We ran DFT-r2SCAN on tetragonal Cs2Ba2AsSb in P4mm, tetragonal (remark: doubtful) and found that its hole mass (harmonic mean over directions) is 1.578 m_e.